- wurtzite-type GaN with magnesium substituted on 37.5% and tungsten on 12.5% of the cation sites, no applied stress, one quasirandom Ga24Mg18W6N48 supercell, lowest-energy route found for polarity inversion of 48 f.u., path unconstrained: PBEsol (remark: not checked against measurements) polarization reversal barrier 58.1 meV per formula unit
- TiSi2 (titanium disilicide) (Cmcm), point defect Cr_{Si}, most stable of the symmetry-inequivalent sites, chemical-potential limits from the pure elements or the onset of spontaneous vacancies, other compounds neglected: RPBE on r2SCAN geometries (remark: not checked against measurements) solution energy of Cr under Ti-rich conditions, relative to bulk Cr 0.32 eV, solution energy of Cr under Si-rich conditions, relative to bulk Cr 1.01 eV
- bare (001)-oriented monoclinic ZrO2 surface, ordered monolayer of the amine C10H6F17N (R-NH2 → RNH2*, R = 1H,1H,2H,2H-perfluorodecyl), grafting density 2.48 molecules/nm², 2 per simulation cell: r2SCAN+rVV10 on rev-vdW-DF2 geometries (remark: not checked against measurements; the surface may rebuild to a lower form; includes a rearrangement of the surface) ΔE_rxn per molecule (vs uncoated surface + gas, negative if favourable) -2.41 eV
- β-Si3N4(0001) surface with 6.0 NH2/nm² and 6.0 NH/nm², reaction N-SiH2(NHtBu)* + H → N-SiH(NHtBu)* + H2 (hydrogen abstraction by a radical; following N-H* + SiH2(NHtBu)2 → N-SiH2(NHtBu)* + tBuNH2; the grafted Si is bonded to one NH of the surface), in-plane supercell area of 1.50 nm²: r2SCAN+rVV10 E_HOMO − E_vac of the slab before the reaction step -4.35 eV, E_LUMO − E_vac of the slab before reaction -0.59 eV, change in outward electric dipole moment per cell on forming the activated complex from the unreacted surface -0.01 e Å
- Cd-substituted AlSb (F-43m, Al-site dopant fraction 6.25%, dopant concentration 1.1×10²¹ cm⁻³), regular array of uncharged dopant atoms, r2SCAN+rVV10-optimized cell of the undoped host, spin-orbit effects omitted: TASK on r2SCAN geometries (remark: not checked against measurements) rms hole–defect scattering matrix element of the dopant multiplied by supercell volume Ω, for q = 0.72 Å⁻¹ at 0.22 eV from the valence band maximum 130 eV Å³
- V-doped 3C-SiC (F-43m) with 6.25% of the Si sites substituted (3.0×10²¹ cm⁻³), ordered doping, neutral -42m-symmetry centers, lattice parameters constrained to undoped r2SCAN values, excluding spin-orbit coupling: r2SCAN (remark: not checked against measurements; another form is close in energy, and other methods may prefer it) computed average majority-spin V d-level energy in the gap above the valence-band edge 1.39 eV, computed bottom of the majority-spin V d level in the gap, above the valence band edge 1.29 eV, computed E_top(V d, majority spin, in gap) − E_VBM 1.49 eV, filling of the majority-spin vanadium d level in the gap 100 %, V contribution to the V d level within the band gap, majority-spin channel 82 %
- amorphous In-Ga-Zn oxide (In:Ga:Zn = 2:3:1), Ga atom (bonded to 4 O; 2.90 Å from the defect) at interstitial H (charge +1; as a hydroxyl; nearest metals Ga at 2.4 Å, Ga at 2.5 Å, Ga at 2.9 Å, Ga at 2.9 Å and In at 3.4 Å): r2SCAN (remark: such values missed their lab check; a learned potential made the glass) nuclear quadrupole coupling constant C_Q of ⁷¹Ga 25.1 MHz, electric field gradient asymmetry parameter 0.86
- a-HfO2 functionalized with OH at 6.7 groups/nm², C atom (in C12H29N3Ta; bonded to N and 3 C) of the adsorbed product of the step O-H* + Ta(NtBu)(NEt2)3 → O-Ta(NtBu)(NEt2)2* + HNEt2, surface coverage 0.84 nm⁻²: PBEsol ΔSCF on r2SCAN+rVV10 geometries (remark: not checked against measurements; one small patch, and a learned potential made the glass; the product may have lower forms) core-level C 1s binding-energy shift (relative to C bonded to N and 3 C in gaseous Ta(NtBu)(NEt2)3) -0.82 eV
- surface reaction NH3(ads) → NH2(ads) + H(ads) on Rh(211) precovered with 1.7 ethylcyclopentadienyl groups per nm², in-plane cell area 1.78 nm²: r2SCAN+rVV10//rev-vdW-DF2 (remark: not checked against measurements; the slab's lower magnetic state isn't used) ΔE of reaction with adsorbates at infinite separation -0.51 eV
- a bilayer of α-In2Se3-type In2Te3 (fourfold side up) on α-In2Se3-type In2Te3 (fourfold side down) in AbBcA BaCcB stacking, sites lettered from the bottom, anions in capitals: LDA (remark: not checked against measurements; a layer's own planes slip at some shifts, so it may keep its form only by symmetry) vdW gap d_vdW (atomic plane to atomic plane) 2.834 Å, ΔV (top vacuum − bottom vacuum) 79.6 mV, ω_shear (rigid layers) 13.8 cm-1, rigid-layer compressional mode frequency 22.4 cm-1, electrostatic potential offset Δφ of the upper layer relative to the lower (averaged over atomic positions) 82.3 mV
- fluorine on oxygen's site in a stack of monoclinic HfO2(001) sandwiched between Ti3AlC(001) electrodes, distance to the outermost electrode plane 5.4 Å, interface 1, in HfO2 (monoclinic), coordination 3 Hf, sheet density 7.5×10¹³ cm⁻²: LAK (remark: one site in one model; far spins add noise; not checked against measurements) E_f(EF,electrode) relative to molecular F2 and molecular O2 0.88 eV
- Si–O cleavage by H3PO4 at Si(OH)2-O in the Si(OH)2O(SiH2O) ring (strained-SiO2 cluster model, aqueous), 3 additional explicit water molecules, 1 M etchant, associative mechanism: ωB97M-V/SMD//B3LYP-D4 (remark: this method missed its lab check; no saddle was found, so a constrained structure stands in for it) ΔG_TS2 (Si-O breaking + 3 H transfers, T = 25 °C, relative to the free reactants) 15.1 kJ/mol
- amorphous In-Ga oxide (In:Ga = 1:5), O atom (bonded to 2 In and 2 Ga; 2.31 Å from the defect) at interstitial H (charge +1; as a hydroxyl; nearest metals Ga at 2.5 Å, In at 2.6 Å, Ga at 2.6 Å, In at 2.6 Å and Ga at 2.7 Å): r2SCAN (remark: not checked against measurements; a learned potential made the glass; without the cell's charged background, about 0.2 eV higher per unit of positive charge; with the core hole its sign may differ) initial-state oxygen 1s core-electron binding energy minus its mean value in the film without defects -0.01 eV, change in the atom's initial-state O 1s binding energy on introducing the defect -0.03 eV
- α-cristobalite SiO2(101) with 4.9 single silanols per nm², band of the Si-O stretch of OH bonded to Hf and Si (one mode per cell) at the reacting site before the step O-HfCl3* + O → O-HfOCl2* + Cl (earlier: HfCl4 binds at O-H and loses Cl as HCl), 1.6 nm² cell: r2SCAN+rVV10 ⟨d⟩ of the stretching bonds 1.675 Å, bond-parallel Cartesian force constant k∥ between the two bonded atoms 18.7 eV/Å²
- wurtzite aluminum nitride (P63mc), Ca_{Al}-Zn_{Al} complex, charge -1, spin 1/2, about Cs symmetry, nucleus: Al with 4 N at 1.86 to 1.89 Å, 1.86 Å from the atom with the most spin, mean of 2 alike: HSE06 (remark: the isotropic part lacks core polarization) ²⁷Al Fermi contact coupling A_iso -28.2 MHz, ²⁷Al anisotropic hyperfine constant b (A∥ = a + 2b) 0.85 MHz
- InN(0001):H, reaction Ga(C2H5)3(g) + H* → Ga(C2H5)2* + C2H6(g) (exchange with a surface group; the molecule's C atom bonds to the surface group's H atom, and the rest of the molecule stays on the surface) at a surface In atom, fractional H surface coverage 0.75, slab supercell with 1.30 nm² surface area per side: r2SCAN+rVV10 (remark: not checked against measurements) adsorption energy prior to reaction, negative for binding -1.29 eV, reaction energy ΔE, separated reactants → separated products -1.88 eV, reaction energy ΔE, separated reactants → adsorbed products (before desorption) -2.06 eV, E_des of the gaseous product 0.18 eV
- amorphous ZrSiO4, reaction Si-O + NH3 → Si-NH2 + H-O of one molecule with one Si-O bond, at one 1.64 Å bond picked as typical, with the attacked Si bonded to 4 O, and the leaving O to 1 Si and 2 Zr at angles of 113° and 132° to the bond: transition-state theory on r2SCAN+rVV10 (remark: not checked against measurements; a learned potential made the glass; other bonds change too; may be several orders of magnitude too high; the search is unsure in glasses with a metal; rough, as the saddle's unstable mode wasn't resolved; no tunnelling or back reaction) lg r at 25 °C (reaction frequency r per bond in s⁻¹, gas uptake equilibrated at 1 bar) -41.2
- diffusion of H along the Σ9 (221)[1-10] symmetric tilt grain boundary of fcc Cu: PBEsol (remark: the same calculation in r2SCAN missed its lab check) solute segregation energy from the preferred site in bulk copper (negative for binding) -0.18 eV
- pristine InP(110), reaction Te(C2H5)2(g) → TeC2H5* + C2H5* (dissociative adsorption; TeC2H5 goes to the In atom and C2H5 to the P atom) at two bonded surface atoms (bare In and bare P), in-plane supercell area of 1.47 nm²: HSE06-D3(BJ)//r2SCAN+rVV10 (remark: r2SCAN+rVV10 missed its lab check on barriers) barrier height ΔE‡ referenced to the adsorbed reactant state 2.07 eV, transition-state energy relative to the separated reactants 0.39 eV, reverse activation barrier Ea,r 2.48 eV
- reaction IrCp(CO)2* → Ir(cyclo[CCHCHCHCH])(CO)2* + H* on Ir(211) precovered with 1.6 (Cp) per nm², in-plane cell area 1.82 nm²: r2SCAN+rVV10//rev-vdW-DF2 (remark: the same calculation in rev-vdW-DF2 missed its lab check on clean surfaces' barriers) reaction barrier measured from the adsorbed reactant 0.46 eV, transition-state level on the energy profile, with the gas-phase reactant as zero -4.70 eV, transition-state destabilisation relative to the clean surface, both energies referenced to the gas (positive = less stable) 0.11 eV
- Sn diffusion along the coincidence interface of Rh(111) with Si-terminated 3C-SiC(111), matched at 4:3 surface cells, rotated by 30°, SiC strained by 0.7% and 0.7%: PBEsol (remark: the same calculation in r2SCAN missed its lab check; an idealized interface) ΔE_sub of Sn relative to the most stable Sn state there 0.00 eV, energy difference between the substitutional Sn–vacancy pair on Rh sites and the most stable state of Sn there 1.35 eV
- interfacial diffusion of Mg along the Ti-terminated Al(111)–TiN(111) coincidence boundary, periodic interface cell with 13:12 surface cells, 16.1° between the lattices, TiN strain -1.7% × -1.7%: PBEsol (remark: the same calculation in r2SCAN missed its lab check; an idealized interface) solute segregation energy from the preferred site in bulk aluminum (negative for binding) -0.17 eV
- amorphous mixed oxide of indium, gallium and zinc in the atomic proportions 1:3:6, In atom (neighbours O at 2.02, 2.13, 2.14, 2.23 and 2.29 Å; nearest metal Zn at 3.00 Å; 4.92 Å from the defect) at an O vacancy with one H 2.4 Å away (charge 0; as H on metal; the missing O was bonded to 1 Ga and 2 Zn; the metals nearest to the vacant site are Zn at 1.6 Å, Ga at 1.8 Å, Ga at 2.7 Å, Zn at 2.9 Å and Zn at 3.4 Å): HSE06 on r2SCAN geometries (remark: not checked against measurements; a learned potential made the glass; this method's Ga and In couplings were 30 to 70% too small in two measured radicals; the isotropic part lacks core polarization; this form is never the stable one in HSE06) A_iso(¹¹⁵In) 64.8 MHz, smallest-magnitude eigenvalue of the In-115 hyperfine matrix 62.3 MHz, ¹¹⁵In hyperfine coupling tensor principal component (intermediate in magnitude) 62.6 MHz, principal value of A(¹¹⁵In) with the largest magnitude 69.5 MHz
- alpha-alumina (R-3c), Cl_{O}-Ga_{Al} complex, charge +2, spin 1/2, about C1 symmetry, nucleus: Al with 6 O at 1.81 to 2.02 Å, 1.86 Å from the atom with the most spin: DD-PBE0 on HSE06 geometries (remark: the isotropic part lacks core polarization) ²⁷Al Fermi contact coupling A_iso -30.0 MHz, ²⁷Al anisotropic hyperfine constant b (A∥ = a + 2b) 0.93 MHz
- MnCl2 bulk (R-3m), etch reaction MnCl2(s) + 2 C2H6(g) → Mn(C2H5)2(g) + 2 HCl(g): ωB97M-V//r2SCAN+rVV10 (remark: only r2SCAN+rVV10 has a lab check's verdict) overall reaction energy per removed atom 7.14 eV
- one Cr adatom on H-terminated Ru(0001) with H in every fcc hollow: r2SCAN+rVV10 (remark: this method missed its lab check on metal adatoms) Ead, free-atom reference (negative for exothermic adsorption) -2.393 eV
- amorphous In-Ga-Zn oxide (In:Ga:Zn = 3:1:2), O atom (neighbours Ga at 1.87 Å (which has 4 O), Zn at 1.99 Å (4 O), Zn at 2.14 Å (4 O), Ga at 2.14 Å (5 O)), defect-free, quenched sample 5, 1 eV broadening, energy scale calibrated to ZnO's measured peak: r2SCAN with a full core hole (remark: such values missed their lab check; a learned potential made the glass) leading-edge position of the O K-edge XAS at σ_abs = 0.25 Mb 532.61 eV, center of mass of the O K-edge XAS spectrum between 528 and 548 eV 538.30 eV, O K-edge XANES peak energy (peak 1 of 4) 534.8 eV, O K-edge absorption peak energy (2nd of 4 peaks) 537.4 eV, O K-edge XAS peak energy E_peak (3rd of 4) 542.3 eV, O K-edge XANES peak energy (peak 4 of 4) 546.2 eV
- adlayer of Cp on Al/Cu-terminated θ-CuAl2(101), in-plane cell area 1.88 nm²: RPBE//rev-vdW-DF2 (remark: not checked against measurements; lies above a mixture of thinner and denser layers in rev-vdW-DF2) adsorbate formation energy averaged over the layer, 2.7 nm⁻², with chemical potentials set by CH4(g) and H2(g) 6.87 eV
- amorphous mixed oxide of indium, gallium and zinc in the atomic proportions 4:1:1, O atom (bonded to 3 In and 1 Zn; 2.65 Å from the defect) at an O vacancy holding two H (charge 0; as two H on metals; the missing O was bonded to 3 In; nearest metals In at 2.1 Å, In at 2.2 Å, In at 2.2 Å, In at 3.0 Å and In at 3.4 Å): r2SCAN (remark: such values missed their lab check; a learned potential made the glass) NQCC C_Q for ¹⁷O -1.40 MHz, electric field gradient asymmetry parameter 0.60
- the aqueous cleavage of the Si-Si bond of Si(OH)3-Si(GeH3)3 (a cluster model of SiGe) by OH⁻, 3 further explicit waters, etchant at 1 mol/L, associative path: ωB97M-V/SMD//B3LYP-D4 (remark: this method missed its lab check; the change with temperature is unreliable) Gibbs energy of activation at 80 °C taken as the largest increase from the reactants or any preceding minimum 55.1 kJ/mol, common logarithm of the transition-state theory (TST) rate per bond per second in 1 molar etchant at 80 °C 4.7
- OH* → H* + O* on Al-terminated NiAl(100): RPBE//rev-vdW-DF2 (remark: not checked against measurements) ΔE of reaction with adsorbates at infinite separation -0.39 eV
- amorphous In-Zn oxide (In:Zn = 1:5), O atom (bonded to 2 In and 2 Zn; 2.95 Å from the defect) at an O vacancy (charge +2; the missing O was bonded to 2 In and 2 Zn; nearest metals Zn at 2.0 Å, In at 2.4 Å, Zn at 2.6 Å, In at 2.9 Å and Zn at 3.3 Å): r2SCAN (remark: not checked against measurements; a learned potential made the glass; without the cell's charged background, about 0.2 eV higher per unit of positive charge; with the core hole its sign may differ) initial-state oxygen 1s core-electron binding energy minus its mean value in the film without defects 0.51 eV, change in the atom's initial-state O 1s binding energy on introducing the defect 0.55 eV